Simulation summary

Q: What does SOGGA give for ZrAgGa2 (P4/mmm, no. 123)?
A: The average volume per atom is 17 Å³/atom.

Task: estimate the PET-OMat-S (machine-learned potential) result for Zr2GaBi3 (P-4m2).
Answer: average volume per atom 25 Å³/atom